Simulation summary

crystal	system	functional	remark	E$_{seg}$ vs. substitutional solute in bulk Ru (E$_{seg}$ < 0: segregation favored) [eV]
Si at the coincidence interface of Ru(0001) with two sheets of graphene	substituting on the most compressed Ru site, one solute atom per 0.82 nm², matched at 13:16 surface cells, rotated by 13.9°, graphene strained by -1% and -1%	r²SCAN+rVV10	not checked against measurements; an idealized interface, with no sites tried inside the graphene	-0.55